Relaxed structures from a DFT study of a Ge dangling bond (backed by three Ge) near the interface of GeO2 on Ge(001)

They can include metastable forms and reference structures, such as a clean host or a free molecule. Learned potentials proposed many of the starting structures, and made any amorphous part.

A reaction's end (ClGe124H6O63, net moment 1 μB), relaxed in r2SCAN:
194
Lattice="11.3532 0 0 0 11.3532 0 0.4811 -0.3806 28.5721" pbc="T T T"
O 4.997 4.833 0.107
H 4.335 9.277 0.051
O 5.773 0.589 0.585
O 3.155 2.827 0.818
O 8.571 8.228 0.789
H 11.136 5.426 1.007
Ge 7.206 1.369 1.311
Ge 2.024 7.432 1.292
Ge 9.754 9.471 1.315
Ge 1.961 1.65 1.433
Ge 4.275 4.027 1.51
Ge 10.175 4.359 1.528
Ge 3.855 9.163 1.479
Ge 7.448 7.108 1.657
Ge 8.596 11.188 2.647
Ge 2.941 5.631 2.747
Ge 0.191 8.397 2.656
Ge 3.048 11.176 2.693
Ge 0.176 2.75 2.751
Ge 5.914 2.791 2.827
Ge 5.729 8.353 2.849
Ge 8.741 5.597 3.024
Ge 4.486 1.252 4.146
Ge 10.067 1.262 4.082
Ge 1.521 9.88 4.143
Ge 1.549 4.194 4.188
Ge 7.182 9.855 4.164
Ge 7.258 4.169 4.312
Ge 4.395 6.906 4.272
Ge 10.217 7.046 4.263
Ge 3.021 2.721 5.523
Ge 8.707 2.69 5.595
Ge 2.959 8.421 5.573
Ge 8.677 8.457 5.56
Ge 0.112 11.256 5.583
Ge 5.849 11.251 5.648
Ge 5.813 5.546 5.707
Ge 0.201 5.582 5.678
Ge 1.572 1.331 6.96
Ge 7.282 1.306 7.042
Ge 10.106 4.138 7.023
Ge 7.278 7.024 7.002
Ge 4.4 9.817 7.009
Ge 10.068 9.845 7.034
Ge 4.396 4.097 7.055
Ge 1.609 6.999 7.066
Ge 2.98 -0.094 8.388
Ge 0.187 2.736 8.428
Ge 5.845 2.705 8.449
Ge 8.673 5.579 8.405
Ge 0.144 8.406 8.434
Ge 5.849 8.415 8.428
Ge 8.677 -0.097 8.475
Ge 3.012 5.558 8.475
Ge 4.39 1.3 9.84
Ge 7.268 4.162 9.821
Ge 1.591 9.826 9.816
Ge 10.128 1.324 9.86
Ge 1.582 4.136 9.892
Ge 4.469 6.974 9.862
Ge 10.075 6.982 9.854
Ge 7.238 9.841 9.877
Ge 0.192 -0.127 11.242
Ge 8.707 2.783 11.235
Ge 3.04 8.435 11.228
Ge 5.779 -0.106 11.273
Ge 3.009 2.702 11.308
Ge 5.854 5.521 11.278
Ge 11.497 5.569 11.274
Ge 8.659 8.408 11.277
Ge 7.209 1.394 12.576
Ge 1.622 7.007 12.604
Ge 1.635 1.209 12.719
Ge 4.431 4.129 12.736
Ge 10.099 4.16 12.732
Ge 7.239 6.962 12.681
Ge 10.125 9.832 12.659
Ge 4.39 9.843 12.752
Ge 8.618 -0.033 13.907
Ge 0.28 8.432 14.045
Ge 11.553 2.647 14.051
Ge 2.981 5.592 14.068
Ge 8.708 5.653 14.134
Ge 5.764 8.336 14.092
Ge 5.915 2.764 14.155
Ge 3.025 -0.124 14.304
Ge 7.348 9.754 15.27
Ge 10.028 1.279 15.396
Ge 1.639 4.069 15.423
Ge 10.273 6.991 15.453
Ge 7.266 4.272 15.557
Ge 4.246 7.045 15.604
Ge 1.521 9.788 15.737
Ge 5.066 1.601 16.169
Ge 9.213 8.87 16.549
Ge 10.85 10.776 16.729
Ge 8.966 3.005 16.77
Ge 11.43 5.304 16.797
Ge 5.59 5.521 16.916
Ge 5.998 10.808 16.949
Ge 3.308 3.116 16.978
H 6.056 2.353 17.129
O 10.138 4.208 17.279
Ge 2.821 8.323 17.305
O 4.293 4.489 17.57
H 0.693 5.713 18.111
O 8.483 8.41 18.095
O 6.316 6.456 18.236
O 10.869 0.163 18.349
O 8.556 2.341 18.343
O 2.437 2.538 18.406
Ge 4.524 9.607 18.445
Cl 7.301 -0.119 18.638
O 2.05 7.345 18.647
O 3.902 11.066 19.239
O 10.667 7.324 19.55
O 6.657 3.914 19.574
Ge 9.181 8.267 19.68
O 5.34 8.682 19.72
O 1.058 9.647 19.692
Ge 8.207 3.108 19.849
Ge 6.276 7.209 19.816
Ge 0.941 7.914 19.894
Ge 11.049 10.734 19.89
Ge 2.536 2.963 20.096
O 9.538 4.141 20.3
O 3.78 4.154 20.359
O 9.649 9.8 20.402
O 1.041 3.75 20.495
O 7.87 7.493 20.517
Ge 5.444 4.396 20.766
Ge 3.933 0.218 20.904
O 11.472 0.655 20.965
O 5.585 6.117 21.01
O 2.801 1.531 21.054
O 8.005 1.933 21.128
O 5.545 0.697 21.365
Ge 10.898 3.905 21.372
O 1.303 7.538 21.563
O 3.477 10.211 21.889
Ge 6.555 1.903 22.107
O 5.853 3.508 22.219
O 10.912 5.38 22.259
Ge 11.188 1.045 22.639
O 10.608 2.685 22.579
O 5.687 8.418 22.599
Ge 0.45 6.72 22.87
O 10.018 -0.075 23.233
Ge 4.41 9.501 23.177
O 3.353 2.808 23.574
O 1.235 0.946 23.686
O 7.01 1.491 23.725
O 7.715 6.445 23.738
O 10.466 7.578 23.664
Ge 6.123 7.194 23.803
H 3.888 3.502 23.977
O 4.684 6.154 24.008
O 1.712 6.255 23.994
O 3.221 8.634 24.119
O 5.009 10.831 24.145
Ge 6.552 0.087 24.648
Ge 2.058 2.209 24.574
Ge 9.246 6.747 24.645
Ge 3.208 6.957 24.604
O 7.907 10.331 24.663
Ge 9.511 -0.299 24.899
O 0.949 3.525 24.857
O 10.029 5.267 25.164
O 6.026 8.258 25.207
O 10.483 9.78 25.568
H 9.505 0.972 25.722
O 2.775 1.502 26.003
Ge 11.245 4.312 25.986
O 8.739 7.655 26.068
O 6.4 0.684 26.289
O 3.118 6.764 26.343
O 1.708 10.155 26.498
Ge 7.093 8.034 26.558
O 10.39 3.009 26.804
O 11.79 7.712 26.935
Ge 11.521 9.434 26.899
Ge 2.641 0.146 27.078
O 0.906 5.087 27.195
O 6.391 6.618 27.297
Ge 1.739 6.63 27.444
O 6.904 9.473 27.536
O 4.186 10.782 27.482
Ge 5.926 10.951 27.561
O 8.107 4.345 27.65
Ge 9.35 3.225 28.211
Ge 6.945 5.41 28.441
O 10.803 9.921 28.424
O 1.761 0.662 28.499
O 8.604 1.648 28.514

A reaction's end (ClGe124H6O63, net moment 1 μB), relaxed in HSE06:
194
Lattice="11.3532 0 0 0 11.3532 0 0.4811 -0.3806 28.5721" pbc="T T T"
O 4.994 4.863 0.142
H 4.325 9.305 0.074
O 5.793 0.551 0.596
O 8.579 8.241 0.818
O 3.157 2.831 0.855
H 11.156 5.422 1.018
Ge 7.202 1.356 1.331
Ge 2.023 7.432 1.299
Ge 9.762 9.478 1.335
Ge 1.969 1.654 1.463
Ge 4.274 4.035 1.528
Ge 10.186 4.362 1.542
Ge 3.853 9.17 1.506
Ge 7.453 7.117 1.665
Ge 0.191 8.395 2.671
Ge 3.046 11.179 2.726
Ge 8.599 11.189 2.67
Ge 0.176 2.749 2.77
Ge 5.91 2.786 2.837
Ge 2.937 5.636 2.762
Ge 5.732 8.353 2.867
Ge 8.741 5.597 3.033
Ge 10.069 1.26 4.101
Ge 4.487 1.255 4.168
Ge 1.548 4.196 4.205
Ge 1.519 9.874 4.161
Ge 7.183 9.855 4.184
Ge 7.259 4.165 4.32
Ge 4.394 6.906 4.286
Ge 10.216 7.043 4.276
Ge 3.021 2.723 5.538
Ge 8.706 2.687 5.607
Ge 2.959 8.42 5.587
Ge 8.677 8.453 5.575
Ge 0.109 11.25 5.6
Ge 5.812 5.54 5.716
Ge 0.199 5.58 5.693
Ge 5.851 11.253 5.666
Ge 1.572 1.328 6.97
Ge 10.102 4.134 7.036
Ge 7.274 7.019 7.012
Ge 4.4 9.819 7.021
Ge 7.284 1.306 7.062
Ge 4.395 4.096 7.07
Ge 1.607 6.999 7.078
Ge 10.065 9.839 7.051
Ge 2.978 -0.095 8.4
Ge 0.183 2.726 8.437
Ge 8.671 5.576 8.415
Ge 5.846 8.415 8.436
Ge 8.674 -0.107 8.493
Ge 5.845 2.706 8.467
Ge 3.01 5.558 8.483
Ge 0.145 8.402 8.451
Ge 7.264 4.168 9.838
Ge 1.59 9.828 9.829
Ge 4.393 1.293 9.855
Ge 10.126 1.313 9.871
Ge 1.578 4.132 9.89
Ge 4.456 6.985 9.868
Ge 10.074 6.974 9.865
Ge 7.238 9.825 9.895
Ge 8.705 2.773 11.236
Ge 3.034 8.436 11.246
Ge 0.189 -0.136 11.261
Ge 5.777 -0.123 11.287
Ge 3.01 2.712 11.306
Ge 5.85 5.55 11.281
Ge 11.496 5.556 11.277
Ge 8.665 8.394 11.297
Ge 7.217 1.376 12.574
Ge 1.605 7.003 12.61
Ge 1.613 1.237 12.707
Ge 10.103 4.139 12.73
Ge 4.427 4.155 12.721
Ge 7.234 6.972 12.712
Ge 10.13 9.812 12.684
Ge 4.385 9.831 12.774
Ge 8.632 -0.045 13.916
Ge 5.861 2.722 14.113
Ge 11.556 2.656 14.076
Ge 2.973 5.607 14.069
Ge 8.678 5.59 14.121
Ge 0.255 8.384 14.088
Ge 5.788 8.37 14.151
Ge 2.979 -0.134 14.272
Ge 10.056 1.243 15.416
Ge 1.626 4.102 15.445
Ge 7.318 9.858 15.354
Ge 7.258 4.169 15.534
Ge 10.203 6.947 15.485
Ge 4.526 1.279 15.613
Ge 4.277 7.031 15.607
Ge 1.553 9.748 15.729
Ge 9.199 8.891 16.544
Ge 10.886 10.733 16.738
Ge 8.932 2.913 16.794
Ge 11.359 5.254 16.829
Ge 5.637 5.454 16.849
Ge 6.05 -0.15 16.918
Ge 3.341 3.041 16.868
O 10.101 4.113 17.314
Ge 2.963 8.38 17.287
O 4.484 4.258 17.486
H 0.656 5.634 18.133
O 6.426 6.384 18.139
O 8.552 8.566 18.161
O 2.561 2.442 18.339
O 10.805 0.024 18.403
O 8.398 2.263 18.357
Ge 4.697 9.77 18.381
O 2.183 7.304 18.549
O 3.964 11.089 19.307
O 10.765 7.243 19.378
O 5.469 8.681 19.549
O 1.182 9.557 19.547
O 6.63 3.953 19.586
Cl 7.517 10.892 19.599
Ge 6.366 7.204 19.681
Ge 9.299 8.181 19.679
Ge 8.156 3.137 19.832
Ge 1.034 7.832 19.774
Ge 11.175 10.595 19.907
Ge 2.552 2.965 19.994
O 1.005 3.703 20.281
O 9.521 4.104 20.275
O 3.748 4.192 20.307
H 7.719 0.602 20.358
O 7.958 7.371 20.428
O 9.946 9.54 20.58
Ge 5.397 4.485 20.721
Ge 3.915 0.271 20.948
O 5.546 6.203 20.872
O 11.656 0.476 20.994
O 2.803 1.602 21.042
O 7.882 1.993 21.154
Ge 10.94 3.866 21.268
O 5.467 0.848 21.485
O 1.305 7.491 21.466
O 3.489 10.274 21.949
Ge 6.453 2.065 22.206
O 5.821 3.684 22.22
O 11.009 5.303 22.201
O 10.687 2.604 22.427
Ge 11.319 0.997 22.613
O 5.683 8.46 22.603
Ge 0.472 6.695 22.793
O 10.127 -0.068 23.249
Ge 4.433 9.547 23.215
O 10.47 7.515 23.588
O 1.338 0.986 23.685
O 3.403 2.891 23.668
O 7.711 6.458 23.694
O 6.933 1.65 23.806
Ge 6.128 7.218 23.777
O 1.74 6.292 23.925
H 3.859 3.649 24.045
O 4.688 6.19 23.981
O 3.257 8.668 24.154
O 5.053 10.867 24.175
Ge 2.092 2.255 24.614
Ge 9.245 6.73 24.596
Ge 3.213 6.982 24.585
O 7.932 10.464 24.603
Ge 6.564 0.185 24.678
Ge 9.555 -0.251 24.89
O 0.924 3.518 24.871
O 10.014 5.256 25.138
O 6.056 8.258 25.188
O 10.433 9.799 25.624
H 9.579 1.032 25.695
Ge 11.221 4.318 25.988
O 8.739 7.643 26.01
O 2.776 1.552 26.054
O 6.423 0.702 26.336
O 3.1 6.737 26.311
Ge 7.109 8.024 26.539
O 1.67 10.243 26.471
O 10.372 3.027 26.819
O 0.484 7.762 26.938
Ge 11.526 9.47 26.913
Ge 2.653 0.172 27.093
O 0.868 5.123 27.181
O 6.422 6.614 27.286
Ge 1.742 6.638 27.436
O 6.905 9.465 27.501
O 4.194 10.784 27.454
Ge 5.931 10.938 27.571
O 8.097 4.329 27.696
Ge 9.349 3.22 28.236
O 1.793 0.65 28.532
Ge 6.945 5.418 28.451
O 10.839 9.92 28.457
O 8.618 1.648 28.558

A reaction's end (ClGe124H6O63, net moment 1 μB), relaxed in HSE06:
194
Lattice="11.3532 0 0 0 11.3532 0 0.4811 -0.3806 28.5721" pbc="T T T"
O 8.151 2.031 0.002
O 4.975 4.888 0.149
H 4.296 9.329 0.081
O 5.794 0.577 0.552
O 8.569 8.248 0.823
O 3.144 2.841 0.859
H 11.142 5.44 1.03
Ge 7.193 1.357 1.327
Ge 2.019 7.429 1.332
Ge 9.752 9.482 1.351
Ge 1.966 1.655 1.466
Ge 4.264 4.044 1.531
Ge 3.84 9.177 1.517
Ge 10.173 4.377 1.552
Ge 7.441 7.123 1.668
Ge 0.177 8.395 2.685
Ge 3.032 11.183 2.741
Ge 8.578 11.188 2.677
Ge 0.162 2.751 2.766
Ge 5.896 2.785 2.834
Ge 2.928 5.633 2.781
Ge 5.717 8.355 2.872
Ge 8.723 5.604 3.043
Ge 10.049 1.265 4.101
Ge 4.473 1.261 4.176
Ge 1.53 4.194 4.211
Ge 1.498 9.879 4.171
Ge 7.163 9.857 4.191
Ge 7.238 4.166 4.323
Ge 4.379 6.91 4.296
Ge 10.197 7.049 4.288
Ge 3 2.723 5.546
Ge 8.685 2.687 5.609
Ge 2.937 8.42 5.593
Ge 8.653 8.457 5.585
Ge 11.437 11.254 5.605
Ge 5.792 5.54 5.723
Ge 0.179 5.581 5.698
Ge 5.83 11.254 5.673
Ge 1.545 1.331 6.974
Ge 10.078 4.135 7.034
Ge 7.249 7.02 7.018
Ge 4.374 9.819 7.023
Ge 7.262 1.305 7.068
Ge 4.372 4.097 7.078
Ge 1.583 7.002 7.087
Ge 10.039 9.844 7.059
Ge 2.948 -0.097 8.398
Ge 0.153 2.728 8.438
Ge 8.646 5.574 8.412
Ge 5.814 8.413 8.438
Ge 8.648 -0.104 8.505
Ge 5.82 2.703 8.472
Ge 2.981 5.554 8.491
Ge 11.467 8.405 8.458
Ge 7.245 4.164 9.836
Ge 1.555 9.837 9.834
Ge 4.357 1.29 9.852
Ge 10.097 1.324 9.88
Ge 1.541 4.132 9.897
Ge 4.426 6.982 9.874
Ge 10.042 6.969 9.866
Ge 7.204 9.821 9.897
Ge 2.986 8.428 11.242
Ge 5.742 -0.124 11.283
Ge 11.514 -0.116 11.27
Ge 2.967 2.699 11.304
Ge 8.686 2.789 11.255
Ge 5.832 5.541 11.274
Ge 11.449 5.547 11.288
Ge 8.62 8.377 11.295
Ge 7.179 1.383 12.564
Ge 1.553 7.001 12.613
Ge 1.555 1.269 12.741
Ge 4.396 4.142 12.693
Ge 7.223 6.926 12.726
Ge 10.087 9.812 12.651
Ge 10.074 4.147 12.777
Ge 4.342 9.819 12.755
Ge 8.588 -0.055 13.883
Ge 2.956 5.599 14.033
Ge 5.809 2.712 14.107
Ge 5.741 8.326 14.102
Ge 11.549 8.404 14.072
Ge 2.925 -0.145 14.245
Ge 11.519 2.69 14.159
Ge 8.656 5.575 14.204
Ge 7.28 9.799 15.27
Ge 9.99 1.212 15.404
Ge 1.663 4.152 15.488
Ge 10.171 7.017 15.528
Ge 4.449 1.263 15.581
Ge 7.168 4.151 15.565
Ge 4.228 7.008 15.583
Ge 1.492 9.751 15.706
O 10.066 4.138 16.34
Ge 9.136 8.946 16.573
Ge 10.851 10.753 16.74
Ge 8.884 2.895 16.761
Ge 11.331 5.284 16.811
Ge 5.814 10.964 16.779
Ge 3.335 3.028 16.892
Ge 5.578 5.459 16.867
Ge 2.817 8.284 17.245
O 4.488 4.222 17.529
O 6.301 6.463 18.143
Cl 7.11 0.665 18.164
O 8.393 8.703 18.167
O 2.56 2.392 18.344
H 11.466 5.26 18.317
O 10.857 0.099 18.384
O 1.931 7.181 18.418
Ge 4.517 9.64 18.396
O 9.06 2.721 18.497
O 3.881 11.044 19.256
O 10.576 7.278 19.389
O 1.072 9.474 19.484
O 6.754 4.021 19.553
O 5.441 8.739 19.607
Ge 6.279 7.216 19.72
Ge 0.884 7.76 19.717
Ge 9.158 8.288 19.668
Ge 8.309 3.295 19.939
Ge 11.156 10.617 19.873
Ge 2.575 2.927 19.998
O 3.773 4.17 20.242
O 0.988 3.592 20.27
O 7.867 7.438 20.449
O 9.768 9.718 20.471
O 9.544 4.339 20.605
Ge 5.433 4.425 20.667
Ge 3.982 0.235 20.9
O 5.513 6.15 20.883
O 0.46 0.354 21.017
O 2.92 1.6 21.064
O 8.017 2.009 21.076
O 5.604 0.726 21.299
Ge 11.018 3.817 21.386
O 1.217 7.401 21.395
H 7.628 10.357 21.838
O 3.55 10.246 21.912
Ge 6.573 1.951 22.056
O 5.83 3.536 22.113
O 10.675 2.458 22.398
O 11.418 5.049 22.495
Ge 11.401 0.9 22.611
O 5.695 8.401 22.589
Ge 0.494 6.671 22.823
O 10.254 -0.215 23.247
Ge 4.495 9.548 23.193
O 10.382 7.423 23.472
O 1.413 0.963 23.686
O 7.029 1.593 23.686
O 3.419 2.924 23.687
O 7.681 6.382 23.721
Ge 6.122 7.185 23.795
O 4.662 6.2 24.038
O 1.713 6.491 24.048
H 3.889 3.659 24.09
O 5.137 10.887 24.097
O 3.33 8.74 24.202
Ge 6.648 0.181 24.624
Ge 2.125 2.248 24.625
Ge 9.226 6.683 24.59
O 8 10.437 24.618
Ge 3.237 7.067 24.663
Ge 9.635 -0.306 24.879
O 0.923 3.472 24.896
O 10.03 5.249 25.176
O 6.084 8.27 25.174
H 9.692 1.005 25.639
O 10.464 9.738 25.655
Ge 11.246 4.305 26.006
O 8.748 7.627 25.991
O 2.803 1.539 26.065
O 6.468 0.708 26.28
O 3.133 6.816 26.388
Ge 7.128 8.03 26.532
O 1.69 10.214 26.495
O 10.382 3.032 26.846
O 0.476 7.746 27.041
Ge 11.546 9.455 26.962
Ge 2.682 0.151 27.091
O 0.924 5.106 27.177
O 6.431 6.623 27.278
O 4.236 10.77 27.401
Ge 1.759 6.632 27.483
O 6.932 9.474 27.49
Ge 5.967 10.955 27.523
O 8.076 4.32 27.703
Ge 9.343 3.231 28.247
O 1.825 0.618 28.535
Ge 6.935 5.427 28.451
O 10.837 9.942 28.484
